Simulation summary

DFT (r2SCAN) predicts that a (112̄0) slab of NiCo₃Fe₃ [No. 160] (4.9 Å thick film) has a theoretical band gap of 0.00 eV.
HSE03 gives MnTeMoO6 [P21212] (remark: not the ground state) a theoretical band gap of 2.64 eV.
hybrid DFT (HSE06) predicts that the (101) surface of Li6S2Se [I4/mmm] (4.0 Å film) has a theoretical band gap of 4.03 eV.
vdW-DF-cx gives ZrIrP [Pnma] a theoretical band gap of 0.00 eV.